{"formula": "SiC", "sg": "P63mc", "case": "interstitial Na at the threading edge (a-type) dislocation, 4H polytype, Burgers vector 1/3⟨11-20⟩, line along [0001], glide plane (1-100), lowest core structure found, one defect per 10.1 Å of line", "xc": "r²SCAN", "remark": "not checked against measurements", "transition level above the bulk valence band (+1/0, at the core) [eV]": 0.88, "transition level above the bulk valence band (0/-1, at the core) [eV]": 1.04}
{"formula": "the reaction Ni(PF3)* → Ni* + PF3* on Al-terminated Ni2Al3(10-11)", "xc": "harmonic transition-state theory on r2SCAN+rVV10//rev-vdW-DF2", "remark": "the same calculation in rev-vdW-DF2 missed its lab check on barriers; the barrier may be too low, as DFT didn't follow the whole path; an earlier saddle may be higher", "log10 of the forward rate constant in s⁻¹ (200 °C)": 1.4, "log10 of the forward rate constant in s⁻¹ (300 °C)": 3.4, "log10 of the forward rate constant in s⁻¹ (400 °C)": 4.8}
{"formula": "a-Ga-Zn-O (cation ratio Ga:Zn = 1:5)", "case": "O atom (bonded to 4 Zn at 1.94 to 2.10 Å), defect-free quenched configuration #7", "xc": "r²SCAN", "remark": "such values missed their lab check; a learned potential made the glass", "quadrupole coupling C_Q of ¹⁷O [MHz]": 1.75, "field-gradient asymmetry η": 0.70}
{"formula": "beta-gallium sesquioxide", "sg": "C2/m", "case": "rhodium at the gallium position, Ga site, CN = 6 (O), d_avg = 2.00 Å, M = 1 μB (q = +1), 0 μB (q = 0)", "xc": "HSE06 + one-dimensional multiphonon theory", "remark": "the host also self-traps holes; such values missed their lab check badly, and real capture can be far faster", "direct multiphonon capture cross-section at 300 K (hole capture at charge 0) [cm²]": 2.6e-17, "direct multiphonon capture cross-section at 150 K (hole capture at charge 0) [cm²]": 2.3e-17, "direct multiphonon capture cross-section at 450 K (hole capture at charge 0) [cm²]": 4e-17, "direct multiphonon capture coefficient at 300 K (hole capture at charge 0) [cm³/s]": 1.6e-10, "activation energy of the capture cross-section near 300 K (hole capture at charge 0) [eV]": 0.02}
{"formula": "slab model of the orthorhombic Pca21 Hf0.5Zr0.5O2 (010) surface (free-standing, 6 cation layers)", "case": "polar axis c, Hf and Zr in alternate planes, 2×1 cell, bare, doped with 1 Sr for Hf and 1 O vacancy per 53 Å² cell, dopants in the outermost cation layer", "xc": "LDA on r2SCAN+rVV10 geometries", "remark": "the same calculation in r2SCAN+rVV10 missed its lab check; includes a lasting rearrangement of the host with the dopants in the middle; includes a rearrangement of a face with the dopants in the middle", "segregation energy from the film's middle (negative if favorable) [eV per Sr]": -1.058}
{"formula": "Pt2Al3", "sg": "P-3m1", "case": "freestanding [2-1-10]-oriented nanowire, 0.98 nm in diameter,, 20 atoms/cell, cell formula Al12Pt8", "xc": "r²SCAN", "remark": "not checked against measurements; partly reconstructed from the ideal cut", "excess energy over the bulk crystal (0 K) [eV/atom]": 0.788, "excess energy per nominal surface area (0 K) [J/m²]": 1.95}
{"formula": "Al(C2H5) adsorbed on Al/Cu-terminated η2-CuAl(001) (axes b < c < a)", "xc": "optB88-vdW//rev-vdW-DF2", "remark": "the same calculation in rev-vdW-DF2 missed its lab check", "formation energy (against Al(s), CH4(g) and H2(g)) [eV]": 0.80}
{"formula": "amorphous multicomponent oxide with In, Ga and Zn cations in a mole ratio of 1:3:2", "case": "O atom (bonded to 2 In and 2 Zn; 3.75 Å from the defect) at interstitial H (charge -1; as a hydroxyl; nearest metals Ga at 2.3 Å, Zn at 2.4 Å, Zn at 2.7 Å, In at 2.8 Å and Ga at 2.8 Å)", "xc": "HSE06 on r2SCAN geometries", "remark": "such values missed their lab check; a learned potential made the glass; metals trap two of the electrons, and in HSE06 such forms are almost never as stable as charge +1; includes a lasting rearrangement of the glass; the sign means little, as η is near 1", "quadrupole coupling C_Q of ¹⁷O [MHz]": -1.86}
{"formula": "breaking of the Ti-O bond in a cluster model of TiO2, Ti(OH)F2-OTi(OH)3, on reaction with HF2⁻ in the aqueous phase", "case": "pathway other than the lowest located, new ligand first coordinates at the metal center, 3 additional waters treated explicitly, 1 molar etchant", "xc": "r2SCAN-D4/SMD//B3LYP-D4", "remark": "this method missed its lab check; the metal has fewer neighbors than in many solids, so may react far more easily than its film; the metal may hold too few waters; ωB97M-V's barriers on metals are below measured ones; forms with a further bridge, which can be much lower, were left out", "Gibbs energy barrier at 25 °C (largest rise from the reactants or any minimum reached first) [kJ/mol]": 57.6}
{"formula": "interstitial N near the interface of Si4O5N2 on Si(001)", "case": "1.5 Å into the Si from interface 2, bonded to 3 Si at charge +1, bonded to 2 Si at charge -1", "xc": "HISS", "remark": "one site in one model; includes a wider rearrangement of the stack; its rebonding leaves an atom further out short of a bond; the same calculation in HSE06 missed its lab check", "transition level above valence band of Si (0/-1) [eV]": 1.13}
{"formula": "RuSi (ruthenium monosilicide)", "sg": "Pm-3m", "case": "neutral ruthenium vacancy", "xc": "RPBE on r2SCAN geometries", "remark": "not checked against measurements", "formation energy (against bulk Ru) [eV]": 1.86}
{"formula": "inward F diffusion at stepped Rh(211)", "case": "weakest-bound atom of a 5.6 atoms/nm² F adlayer (4 per supercell), from its preferred adsorption site to its preferred subsurface site in the top 2.15 Å, others still adsorbed", "xc": "r2SCAN+rVV10 + harmonic transition-state theory on rescaled rev-vdW-DF2 geometries and vibrations", "remark": "not checked against measurements; the slab may have a lower magnetic state; the saddle leads to a state with a displaced host atom", "log10 of the rate constant in s⁻¹ (200 °C)": -34.2, "log10 of the rate constant in s⁻¹ (300 °C)": -26.1, "log10 of the rate constant in s⁻¹ (400 °C)": -20.4}
{"formula": "SiO2/4H-SiC(1-100)", "case": "C atom (bonded to 1 H at 1.10 Å and 3 Si at 1.89 Å; bonded to the added H; 3.0 Å into the 4H-SiC from the interface) at interstitial H (charge +1; 2.1 Å into the 4H-SiC from the interface) in a stack", "xc": "HSE06 ΔSCF", "remark": "atoms' shifts narrowly missed their lab check; one small model of the interface", "core-level C 1s binding-energy shift (relative to the mean line inside the 4H-SiC without the defect) [eV]": 1.31}
{"formula": "fluorine-terminated bixbyite-type Y2O3(111) with a F surface density of 3.1 nm⁻²", "case": "reaction Y* + 3 F* + 2 PMe3(g) → Y vacancy + YF3(PMe3)2(g) at a top Y atom (originally bonded to 3 O and 3 F), lateral cell area of 1.94 nm²", "xc": "RPBE//r2SCAN+rVV10", "remark": "not checked against measurements", "overall reaction energy per atom removed [eV]": 4.66}
{"formula": "C (carbon)", "sg": "Fd-3m", "case": "aluminum on a lattice site paired with beryllium on a lattice site, charge 0, spin 1/2, about Cs symmetry, nucleus: C with 4 C at 1.53 to 1.55 Å, 2.41 Å from the atom with the most spin", "xc": "r2SCAN on HSE06 geometries", "remark": "in a test radical the isotropic part was over 25% off the all-electron value", "isotropic ¹³C hyperfine coupling a [MHz]": 17.1, "axial ¹³C hyperfine coupling b (A∥ = a + 2b) [MHz]": 4.23}
{"formula": "the reaction Ru(CH2CHCHCH2)(PhEt)* → Ru(CH2CHCHCH2)* + PhEt* on Ru(10-15) precovered with 1.2 PhEt per nm²", "case": "1.69 nm² cell, PhEt: ethylbenzene", "xc": "optB88-vdW//rev-vdW-DF2", "remark": "the same calculation in rev-vdW-DF2 missed its lab check on clean surfaces' barriers; the barrier may be too high, as the path starts above the reactants' lowest state; the saddle has no imaginary mode on a rigid slab", "energy of the transition state relative to the gas-phase reactant [eV]": -4.16}
{"formula": "tetragonal rutile tin(IV) oxide", "case": "nitrogen at the oxygen position paired with nitrogen at the oxygen position, charge +2, spin 1, about C1 symmetry, nucleus: N with 1 N at 1.28 Å and 3 Sn at 2.24 to 2.41 Å, part of the defect, 1.28 Å from the atom with the most spin", "xc": "PBEsol on HSE06 geometries", "isotropic ¹⁴N hyperfine coupling a [MHz]": 5.93, "axial ¹⁴N hyperfine coupling b (A∥ = a + 2b) [MHz]": 10.2, "quadrupole coupling eQVzz/h of ¹⁴N [MHz]": 1.04, "net spin on the atom (in its Voronoi cell) [electrons]": 0.697}
{"formula": "H solute at the Σ9 (114)[1-10] STGB in bcc W", "case": "interstitial occupancy, solute areal density of 1.17×10¹⁴ cm⁻²", "xc": "LAK + Landauer transport", "remark": "the same calculation in r2SCAN missed its lab check on pure metals' clean boundaries; may not be converged", "specific resistance added to the clean boundary's [fΩ m²]": -0.040, "specific resistance [fΩ m²]": 1.51, "mean electron reflection probability [%]": 53.5, "Landauer conductance per area [×10¹⁵ S/m²]": 0.3554}
{"formula": "MoN (molybdenum mononitride)", "sg": "Pnma", "case": "boron hopping between interstitial positions, B on the N site with that atom kicked out in the ground state, along the fastest diffusion direction, [001]", "xc": "PBEsol + harmonic transition-state theory on rescaled r2SCAN geometries and vibrations", "remark": "not checked against measurements; most of the impurity would be trapped at vacancies, so a measured diffusivity would be lower", "log10 of the diffusivity in m²/s (100 °C)": -25.0, "log10 of the diffusivity in m²/s (400 °C)": -16.5, "log10 of the diffusivity in m²/s (800 °C)": -12.7, "activation energy of diffusion (Arrhenius slope at 400 °C) [eV]": 1.39, "log10 of the diffusion prefactor D0 in m²/s (400 °C)": -6.1}
{"formula": "V_Si + 3 H near the SiO2/Si(001) interface (model 2)", "case": "distance from interface 1 into the Si: 2.7 Å", "xc": "TASK", "remark": "one site in one model; includes a wider rearrangement of the stack; the same calculation in HSE06 missed its lab check", "transition level above valence band of Si (+1/0) [eV]": 0.04}
{"formula": "Al(CH3)3* → Al(CH3)2* + CH3* step on a mixed Al/Co-terminated CoAl(110) slab carrying 3.3 co-adsorbed PF3 per nm²", "case": "simulation cell of 0.91 nm² in the surface plane", "xc": "RPBE//rev-vdW-DF2", "remark": "it may split as it lands; no saddle, as the path falls straight to the products; DFT didn't follow the whole path; the reactant is unbound in this method, so this means little", "energy of the proposed path's top above the adsorbed reactant [eV]": 0.01}
{"formula": "NbB2", "sg": "P6/mmm", "case": "Os migration by the vacancy mechanism, on Nb's site, paired with a vacancy of Nb", "xc": "RPBE on r2SCAN geometries", "remark": "not checked against measurements", "solute-vacancy binding energy (positive if they attract) [eV]": 0.04}
{"formula": "outward diffusion of B at the Mo/Si-terminated tetragonal MoSi2(110) surface", "case": "1.9 boron atoms per square nanometer, reaching the best surface site from the best buried site no deeper than 2.15 Å", "xc": "BEEF-vdW on rescaled rev-vdW-DF2 geometries", "remark": "not checked against measurements; metastable, as a structure with a displaced host atom lies lower; the highest saddle may be that of a move along the surface; the saddle leads to a state with a displaced host atom", "overall barrier (without zero-point energy) [eV]": 0.20}
{"formula": "magnesium-containing Σ = 3 (111)[1-10] symmetrical tilt (coherent twin) boundary in face-centred cubic Cu", "case": "substituted for Cu, areal solute concentration 1.51 atoms/nm²", "xc": "LAK + Landauer transport", "remark": "the same calculation in r2SCAN missed its lab check on pure metals' clean boundaries; the solute hardly binds there; the solute's site lies off the boundary plane; may not be converged", "specific resistance added to the clean boundary's [fΩ m²]": 0.0045, "specific resistance [fΩ m²]": 0.0302, "mean electron reflection probability [%]": 3.26, "Landauer conductance per area [×10¹⁵ S/m²]": 1.079}